optB86b-vdW run on Ta2W2Cu [I4/mmm] finished: enthalpy of formation = 0.07 eV atom⁻¹